DFT results

compound	symmetry	case	functional	remark	result
Cu diffusion along the Σ5 (310)[001] symmetric tilt grain boundary in fcc Au	-	-	RPBE	the same calculation in r2SCAN missed its lab check	ΔE$_{sub}$ of Cu relative to the most stable Cu state there 0.00 eV; E(Cu_Au + V_Au pair) − E(most stable Cu state there) 0.30 eV; energy difference between the Cu interstitial or interstitialcy and the most stable state of Cu there 0.32 eV
Si$_3$Ge (space group P-4m2) with 4.17% of the Si atoms replaced by Te (1.5×10²¹ cm⁻³)	-	ordered alloy, periodic array of neutral dopants, site beside 2 Si and 2 Ge, at the undoped r2SCAN lattice, site symmetry mm2, no spin-orbit coupling	r2SCAN	not checked against measurements; another form is close in energy, and other methods may prefer it	change in energy on doping of the lowest level arising from the conduction band edge splitting -0.752 eV; spectral weight of the lowest sublevel of the split CBM 9 %; ΔE of the second-lowest split CBM level (doped minus undoped) -0.121 eV; fraction of conduction-band-edge spectral weight in the second lowest of the split levels 89 %
gas-phase reaction MoH6 + NH3 → MoH5(NH2) + H2	-	-	r2SCAN-D4//PBE0-D3(BJ)	not checked against measurements; the reactants first form a complex; the barrier from the reactants' complex may be much higher	enthalpy of activation at 298 K (one step, relative to separated reactants) -29.8 kJ/mol
thermal ALD of Mo on Mo(110) from MoH2(EtCp)2, then O2, then CH3OH	-	doses: 10 Pa for 2 s then 100 Pa for 10 s then 100 Pa for 10 s, with 5 s purges	a mean-field microkinetic model on r2SCAN+rVV10//rev-vdW-DF2 (worse than guessing on published processes)	this model missed its lab check; the precursor already loosens a ligand as it lands; the model has no sink for the precursor's carbon, so any that stays limits growth; saturation is unsure, as dense layers rebuild the surface; no growth of Mo; that may be false, as this functional puts deposition too far uphill	net GPC (Mo, 300 °C) 0.11 atoms/nm²; net GPC (Mo, 400 °C) 0.095 atoms/nm²
TiAl thermal ALD (Ti(CH$_3$CH(CH$_3$)O)4/purge/Al(CH$_3$)$_2$Cl/purge/H$_2$/purge) on γ-TiAl(110) with Al termination	-	doses: 10 Pa for 2 s then 100 Pa for 10 s then 100 Pa for 10 s, with 5 s purges	a mean-field microkinetic model on r2SCAN+rVV10//rev-vdW-DF2 (worse than guessing on published processes)	this model missed its lab check; the model has no sink for the precursor's carbon, so any that stays limits growth; some by-products' volatility is assumed; saturation is unsure, as dense layers rebuild the surface; the slab's lower magnetic state isn't used; no growth of TiAl, with solid TiC favoured; that may be false, as this functional puts deposition too far uphill	net GPC (Al, 100 °C) 0.00 atoms/nm²; net GPC (Ti, 100 °C) 0.00 atoms/nm²
4H-SiC (P63mc) with B on 6.25% of the Si sites (3.0×10²¹ cm⁻³)	-	periodic array of neutral dopants, site beside 4 C (hexagonal), at the undoped r2SCAN lattice, site symmetry 3m	r2SCAN	not checked against measurements; another form is close in energy, and other methods may prefer it	mean NN distance d$_{NN}$ of B 1.784 Å; smallest first-neighbour distance around boron 1.735 Å; largest first-shell B–neighbor separation 1.800 Å; B off-center displacement 0.03 Å; average nearest-neighbor distance of the replaced atom in the undoped crystal 1.888 Å; mean normal strain (ε$_{xx}$ + ε$_{yy}$ + ε$_{zz}$)/3 on freeing the cell -0.617 %
H-terminated Si(100)-(2×1), one H per dimer atom	-	etch step (*Si)2(*SiH)SnF + HF(g) + H2O(g) → (*Si)(*SiH)SnF2 + *SiH + H2O(g) (HF breaking the Sn-Si back bond, with H2O as the proton's relay; Sn in place of the reacting Si atom), 1.18 nm² cell	transition-state theory on HSE06-D3(BJ)//r2SCAN+rVV10	r2SCAN+rVV10 missed its lab check on barriers	log10 of the unimolecular rate constant in s⁻¹ at 25 °C, adsorbed state to transition state -16.1; log10 of the unimolecular rate constant in s⁻¹ at 250 °C, adsorbed state to transition state -4.1; log10 of the unimolecular rate constant in s⁻¹ at 600 °C, adsorbed state to transition state 2.3
Mo–W pair (neutral atoms, isolated)	-	lowest electronic state found, spin-unrestricted	scalar-relativistic r2SCAN	-	net number of unpaired spins at a separation of 0.35 Å 0.00; net number of unpaired spins at a separation of 0.4 Å 2; net number of unpaired spins at a separation of 0.45 Å 2; net number of unpaired spins at a separation of 0.5 Å 2; net number of unpaired spins at a separation of 0.6 Å 2; net number of unpaired spins at a separation of 0.7 Å 2
decomposition of *RhCl(CO)$_2$ to *RhCl(CO) and *CO on NH-modified Rh(111) (NH coverage 6.0 nm⁻²)	-	1.01 nm² cell	r2SCAN+rVV10//rev-vdW-DF2	the same calculation in rev-vdW-DF2 missed its lab check on clean surfaces' barriers; the layer rearranges into a higher form than its reference, and a lower one may exist; the slab's lower magnetic state isn't used	barrier height from the adsorbed reactant to the transition state 0.42 eV; transition-state level on the energy profile, with the gas-phase reactant as zero -3.18 eV; coverage-induced shift of the transition-state energy from its clean-surface value, both relative to the gas phase 0.65 eV
SiI$_2$OC(CH$_3$)(CHC(CH$_3$)(O)) surface species on Ni/Si-terminated NiSi(111)	-	-	rev-vdW-DF2	some starts fell apart, so it may be short-lived	q$_{ads}$ (Bader) -1.57 e; ΔΦ upon adsorption (1 adsorbate per 1.54 nm²) -0.13 eV; highest harmonic vibrational frequency of the adsorbate 3062 cm-1
HfZrO4	Cmmm	Sb on Hf's site, with the pure elements as reservoirs	r2SCAN with HSE06 band edges	not checked against measurements	formation energy for E$_F$ in the middle of the band gap 6.77 eV; stable charge state q at midgap E$_F$ 1 e
α-cristobalite SiO$_2$(101) with a single-silanol density of 4.9 nm⁻²	-	cell's unreacted O-H bonds (4, held in place) around the step O-H* + SiMe2(NMe2)2 → O-SiMe2(NMe2)* + HNMe2, 1.6 nm² cell	PBEsol Born charges	not checked against measurements; the product may have lower forms; rough, from few k-points	post-reaction IR intensity summed over their stretching modes, with the field perpendicular to the surface 19 km/mol
TiN	No. 225	one B atom captured by the N monovacancy	RPBE on rescaled r2SCAN geometries	not checked against measurements	base-10 logarithm of the number of vacancies per host atom needed to bind half of the boron atoms at 100 °C -65.1; base-10 logarithm of the number of vacancies per host atom needed to bind half of the boron atoms at 400 °C -35.8; base-10 logarithm of the number of vacancies per host atom needed to bind half of the boron atoms at 800 °C -22.2
Si–O bond cleavage in Si(OH)$_2$F-OH by F⁻ in aqueous solution	-	3 further explicit waters, etchant at 1 mol/L, associative path	LC-ωPBE-D3(BJ)/SMD//B3LYP-D4	this method missed its lab check	Gibbs free energy of association of the separated reactants into the reactant complex at 25 °C 9.3 kJ/mol; G(TS1) − G(separated reactants) for Si–F formation at 25 °C 29.5 kJ/mol; free energy of the adduct intermediate relative to the isolated reactants at 25 °C 7.6 kJ/mol; free energy of the second transition state (Si–O bond breaking and hydrogen transfer) with respect to the isolated reactants at 25 °C 83.5 kJ/mol; relative Gibbs energy of the post-reaction complex (25 °C, separated reactants as zero) 8.5 kJ/mol
4H-SiC	P63mc	Hg on Si's site, on the hexagonal site of Si, net spin 1 μB at charge -1 and 0 μB at charge -2	r2SCAN	such energies were too low in their lab check	E$_{em}$ for electron capture at q = -1 (vertical, if radiative) 1.06 eV; vertical optical ionization energy, electron to the conduction band, initial charge state -2 1.56 eV; vertical photoluminescence energy for hole capture at charge -2 1.05 eV; vertical photoionisation energy for hole release from charge state -1 1.55 eV
amorphous Ga-Zn oxide (Ga:Zn = 1:1)	-	Ga atom (bonded to 4 O at 1.80 to 1.86 Å), defect-free, quenched sample 2	LAK on r2SCAN geometries	such values missed their lab check; a learned potential made the glass	nuclear quadrupole coupling constant C_Q of ⁷¹Ga 9.5 MHz